TiAlRu2 in P4/mmm, No. 123 by PBE → density of states within about 0.2 eV of the Fermi energy 0.643 states/eV per atom, average Fermi velocity 3.776 10⁵ m/s